With DFT-PBEsol, we obtain for the lithium nitride Li3N [#191] ((0001) plane strained biaxially by -1%) (remark: doubtful) a one-third of the trace of the high-frequency dielectric tensor of 5.985 and a long-wavelength index of refraction (isotropic average) of 2.446. Experiment gives unstrained Li3N (P6/mmm) a refractive index of 2.12 (at 589 nm).